Calculated properties

crystal & symmetry & theory & remark & energy of mixing from NiMn and PdMn in the Pm-3m structure [meV/atom] \\
\hline
Mn2NiPd & I4/mmm, No. 139 & LAK & not the ground state; doubtful: it includes the strain energy of another functional's geometry & 61.03 \\